Compound & Space group & System & Theory & Remark & Result \\
\hline
monoclinic ordered GaP$_{0.5}$As$_{0.5}$ & Cm, no. 8 & +3% biaxial strain parallel to (010), zero out-of-plane strain & r²SCAN & doubtful & one-third of the trace of the high-frequency dielectric tensor 11.10; static refractive index n(0) averaged over directions 3.331 \\
Zr5Ni2Au & P-4m2 & - & GAM & - & E$_{form}$ -0.02 eV per atom \\